DFT results

1. amorphous Ga2O3, O atom (bonded to 3 Ga; 3.54 Å from the defect) at interstitial H (charge +1; as a hydroxyl; nearest metals Ga at 2.3 Å, Ga at 2.4 Å, Ga at 2.4 Å, Ga at 2.5 Å and Ga at 2.9 Å): LAK on r2SCAN geometries (remark: such values missed their lab check; a learned potential made the glass) ¹⁷O C_Q 6.04 MHz
2. InGaZnO<sub>4</sub> in a low-density amorphous state at 5.24 g/cm³, O atom (bonded to 2 Ga and 1 Zn; 3.86 Å from the defect) at an O vacancy (charge 0; the missing O was bonded to 2 Ga and 1 Zn; nearest metals Ga at 1.3 Å, Ga at 1.5 Å, Zn at 3.1 Å, Ga at 3.9 Å and In at 3.9 Å): DFT-r2SCAN (remark: such values missed their lab check; a learned potential made the glass) ¹⁷O C_Q 5.38 MHz, η<sub>Q</sub> 0.38
3. W<sub>5</sub>Si<sub>3</sub> (I4/mcm, tetragonal), W self-interstitial (W<sub>i</sub>): DFT-PBEsol (remark: the same calculation in r2SCAN missed its lab check on diffusion in compounds; its lowest form is W on Si's site plus Si interstitial; a lower path may exist; the path runs obliquely to this direction) migration barrier in the basal plane 1.93 eV, Q⊥c (formation plus migration), stoichiometric crystal at 300 °C 7.06 eV, basal-plane migration barrier relative to the lowest metastable state on the path 1.77 eV, E<sub>sp</sub> − E<sub>unrec</sub> (⊥ c), saddle point minus unreconstructed defect 1.15 eV
4. reaction Al(CH3)3* → Al(CH3)2* + CH3* on Al-terminated RuAl(100) precovered with 1.9 chd per nm², 1.61 nm² cell, chd: 1,3-cyclohexadiene: rev-vdW-DF2 length of the breaking Al-C bond in the transition state 3.68 angstrom, magnitude of the TS imaginary frequency with the slab atoms held fixed 196 1/cm, Q<sub>ads</sub>^TS (Bader, net) -0.40 e, zero-point energy correction to the forward activation energy -0.06 eV